Simulation summary

With r2SCAN, we obtain for Gd2RhAg [P4/mmm, #123] a shear modulus of 24 GPa and a Young's modulus of 65 GPa.
Calculations on famatinite-type InGa3P4 with HSE06+D3 yield a formation energy of -0.44 eV per atom.
Calculations on Y2HfS5 [C2/m, #12] with r2SCAN yield a density of 4.15 g/cm³, an energy above competing phases of 43 meV/atom and a cohesive energy of 5.81 eV/atom.
Calculations on the (10-10) surface of Ir3Ga [P63/mmc, #194] (slab: large) with the study of adsorption in BEEF-vdW (on RPBE's structures) yield a spread of the adsorption energy of O over BEEF-vdW's ensemble of 0.20 eV, a spread of the adsorption energy of CO over BEEF-vdW's ensemble of 0.28 eV and a spread of the adsorption energy of O less that of CO over BEEF-vdW's ensemble of 0.39 eV.
Calculations on GaOF [I-42d, #122] (non-spin-polarized) with r2SCAN+rVV10 yield a volume of 10.7 Å³ per atom.
Calculations on Ca7Cu8NiO16 [Pmm2, #25] with HSE06 yield a formation energy of -1.71 eV per atom.
With r2SCAN, we obtain for Sc7As3Se [P4/nmm, #129] a density of 4.67 g/cm³, an energy above competing phases of 19 meV/atom, a cohesive energy of 4.80 eV/atom and a states at Fermi level of 0.59 per eV per atom.
With r2SCAN+rVV10, we obtain for MgTiPt2Sb2 [I-42d, #122] a formation energy of -0.89 eV per atom.
With r2SCAN+U+rVV10, we obtain for TiO(SeO4) [P4/n, #85] a bulk modulus of 70 GPa.
Calculations on SrNb2O4 [Pmmn, #59] with r2SCAN yield a shear modulus of 80 GPa and a Young's modulus of 206 GPa.
Calculations on YO [R-3m, #166] with r2SCAN yield a surface energy of the lowest termination of the easiest face of 1.06 J/m² and a work function of the lowest termination of the easiest face of 3.68 eV.
Calculations on Y2Si2O7 [C2/c] with r2SCAN+rVV10 yield a mean surface energy of the equilibrium shape of 0.96 J/m², a share of the equilibrium shape on its main form of face of 46 %, a flatness of the equilibrium shape of 1.69, an elongation of the equilibrium shape of 1.21, a sphericity of the equilibrium shape of 0.83 and a formation energy of a 5 nm particle of -3.377 eV per atom.
With r2SCAN, we obtain for helium at an interstitial site in Hf2(CN2)N2 [Immm, #71] a change of the cell's net moment with one He atom added of 0.00 μB.
Calculations on PdInSn [P42/mmc, #131] with r2SCAN yield a density of 8.48 g/cm³, an energy above competing phases of -15 meV/atom, a cohesive energy of 3.67 eV/atom and a states at Fermi level of 0.32 per eV per atom.
Calculations on the (10-1) surface of Al3Mo8N16 [P2/m, #10] with r2SCAN yield a surface energy of 1.53 J/m².
Calculations on GaAl2Te3 [C2/m, #12] with r2SCAN+rVV10 yield a volume of 31.3 Å³ per atom.
Calculations on LiSr2IrO6 [Cmc21] with r2SCAN (remark: the crystal is unstable) yield an energy to give off O2 of -0.11 eV per molecule.
With HSE06 with spin-orbit coupling, we obtain for rhombohedral perovskite BiAlO3 a calculated band gap of 3.71 eV.
With r2SCAN, we obtain for La2MgSi2 [P4/mbm] a bulk modulus of 65 GPa.
Calculations on Ba3TiO4(O2) [I4/mcm, #140] with HSE06 yield a calculated band gap of 4.52 eV.
Calculations on the (310) surface of BeBCN3 [C2221, #20] with r2SCAN yield a surface energy of 2.18 J/m².
Calculations on BPH [R3m, #160] with r2SCAN yield a volume of 11.2 Å³ per atom.
Calculations on KSr4Ti2Ta6Ru16Sn8 [I4mm, #107] with r2SCAN+rVV10 yield a density of 9.18 g/cm³, an energy above competing phases of 37 meV/atom, a cohesive energy of 5.99 eV/atom and a states at Fermi level of 0.24 per eV per atom.
Calculations on ZrTeO4 [P21/c, #14] with r2SCAN yield an electronic permittivity of 4.88, a lowest optical vibration at Γ of 49 cm⁻¹ and a highest vibration at Γ, with the longitudinal shift of 783 cm⁻¹.